amorphous InGaZnO_x (In/Ga/Zn molar ratio 3/2/1), O atom (bonded to 2 In and 1 Ga; 2.80 Å from the defect) at an O vacancy (charge 0; the missing O was bonded to 3 In; nearest metals In at 1.7 Å, In at 2.0 Å, In at 2.3 Å, Ga at 3.0 Å and Ga at 3.5 Å) / r2SCAN (remark: not checked against measurements; a learned potential made the glass; with the core hole its sign may differ) / O 1s binding energy shift without final-state effects, relative to the O average in the defect-free film 0.20 eV / O 1s binding energy shift without final-state effects, relative to the same atom in the absence of the defect 0.22 eV
zinc-blende Si₀.₅Ge₀.₅, nickel-on-silicon substitution, an ordered alloy, charge -1, spin 1/2, about Cs symmetry, nucleus: Ge with 4 Si at 2.40 Å, 6.1 Å from the atom with the most spin, mean of 2 alike / PBEsol on HSE06 geometries (remark: not the lowest state that a search found; not HSE06's ground state; the isotropic part lacks core polarization) / ⁷³Ge Fermi contact hyperfine interaction -9.78 MHz / ⁷³Ge dipolar hyperfine constant T (A∥ = a_iso + 2T) -1.48 MHz
interstitial-type H defect near the interface of an orthorhombic HfO₂(100) layer on non-crystalline SiO₂, 2.8 Å into the amorphous SiO2 from interface 2, bonded to 1 O at charge +1, bonded to 1 Hf + 1 Si at charge -1 / TASK (remark: one site in one model; shallow levels aren't counted; its depth differs with its charge) / stable charge state with the Fermi level at the VBM of orthorhombic HfO₂ 1 e / stable charge state with the Fermi level at the CBM of orthorhombic HfO₂ -1 e
α-quartz SiO2 (P3221), Al on Si's site next to interstitial F, in its lowest form at each charge / HSE06 (remark: the pair may not be bound; not checked against measurements) / change in defect formation energy at -1.5% volumetric strain under hydrostatic deformation, charge state -2, Fermi level at the VBM 121 meV / change in defect formation energy at +1.5% volumetric strain under hydrostatic deformation, charge state -2, Fermi level at the VBM -124 meV / strain-induced shift in formation energy under -2% in-plane biaxial strain on (001), q = -2, E_F = E_VBM 296 meV / strain-induced shift in formation energy under +2% in-plane biaxial strain on (001), q = -2, E_F = E_VBM -329 meV / formation enthalpy change of the defect in charge state -2 with uniaxial loading along [100] to -1% strain, preferred orientation, Fermi energy at the valence-band edge 53 meV / formation enthalpy change of the defect in charge state -2 with uniaxial loading along [100] to +1% strain, preferred orientation, Fermi energy at the valence-band edge -120 meV
HfZrO4 (Pc), Au on Hf's site, polar orthorhombic phase, Hf and Zr in alternate (001) planes, charge -2, spin 1/2, about C1 symmetry, nucleus: Zr with 7 O at 2.05 to 2.23 Å, 3.44 Å from the atom with the most spin / HSE06 (remark: hardly checked against measurements for such a metal; the isotropic part lacks core polarization) / ⁹¹Zr anisotropic hyperfine coupling constant b (A∥ = a + 2b) -0.26 MHz
α-Al2O3 (R-3c), La on Al's site next to interstitial O, charge -1, spin 1/2, about C1 symmetry, nucleus: O with 3 Al at 1.79 to 1.86 Å and 1 La at 2.55 Å, 2.13 Å from the atom with the most spin / PBEsol on HSE06 geometries (remark: this charge is never the stable one) / ¹⁷O Fermi contact term -22.8 MHz / electron–nuclear dipolar coupling constant T for ¹⁷O (A∥ = A_iso + 2T) -11.7 MHz / electric quadrupole interaction constant eQV_zz/h of O-17 2.48 MHz / net spin within the atom's Voronoi cell 0.067 electrons
HfSiO₄/Si(001), Si dangling bond (backed by two Si and one O) (charge -1; 0.3 Å into the Si from the interface; nearest its centre are Si at 0.0 Å, O at 1.8 Å and Si at 2.4 Å) in a stack / PBEsol on HSE06 geometries (remark: atoms' shifts narrowly missed their lab check; one small model of the interface) / initial-state Si 2p XPS shift produced by the defect at a single atomic site 0.0 Å from its center -0.83 eV / initial-state O 1s XPS shift produced by the defect at a single atomic site 1.8 Å from its center -0.25 eV / initial-state ΔBE(Si 2p) due to the defect (avg. of 2 atoms, 2.4 Å from defect center) -0.35 eV / initial-state O 1s XPS shift produced by the defect at a single atomic site 2.9 Å from its center -0.19 eV / initial-state Si 2p XPS shift produced by the defect at a single atomic site 3.2 Å from its center -0.26 eV / initial-state O 1s XPS shift produced by the defect at a single atomic site 3.5 Å from its center -0.24 eV
tetragonal GeO₂, germanium monovacancy complexed with a silicon-on-germanium substitution, charge -2, spin 1, about C1 symmetry, nucleus: Ge with 6 O at 1.85 to 1.91 Å, 1.91 Å from the atom with the most spin / HSE06 (remark: the isotropic part lacks core polarization) / smallest-magnitude principal value of the ⁷³Ge hyperfine tensor 5.57 MHz / intermediate-magnitude principal value of the ⁷³Ge hyperfine tensor 5.82 MHz / ⁷³Ge principal hyperfine coupling constant (largest in magnitude) 6.03 MHz
AlTi₂C (P6₃/mmc), vacancy-mediated indium diffusion, on Al's site, paired with a vacancy of Al / r2SCAN / m_In at the TS 0 μB / transition-state relaxation volume 6.5 Å³ / nearest indium-titanium distance at the transition state 2.89 Å / nearest indium-aluminum distance at the transition state 3.06 Å
reaction ScCp3* → ScCp2* + (Cp)* on Al/Sc-terminated Al3Sc(111) precovered with 3.4 C2H5 per nm², 2.03 nm² cell / optB88-vdW//rev-vdW-DF2 (remark: the same calculation in rev-vdW-DF2 missed its lab check on clean surfaces' barriers; the layer rearranges into a higher form than its reference, and a lower one may exist; only an estimate, as no saddle converged) / reaction barrier measured from the adsorbed reactant 0.00 eV
amorphous In-Ga-Zn oxide (In:Ga:Zn = 3:1:1), Ga atom (bonded to 4 O; to 5 O without the defect; 2.09 Å from the defect) at an O vacancy (charge +2; the missing O was bonded to 1 In and 2 Ga; nearest metals Ga at 2.1 Å, Ga at 2.2 Å, In at 2.8 Å, In at 3.4 Å and In at 3.5 Å) / LAK on r2SCAN geometries (remark: such values missed their lab check; a learned potential made the glass) / ⁷¹Ga quadrupole coupling C_Q (eQV_zz/h) -22.6 MHz
antipolar orthorhombic (Pbca) ZrO2 with Y on 6.25% of the cation sites and W on 3.12% of the cation sites, stress-free, one quasi-random Zr29Y2WO64 cell / r2SCAN+rVV10 / average effective coordination number of O 3.4 / mean bond length of oxygen atoms 2.142 Å